According to DFT (PBEsol), La₃Y₂ScTe₆ (lanthanum yttrium scandium telluride) (#2) has a DOS within ~0.4 eV of E_F of 0.659 states/eV per atom.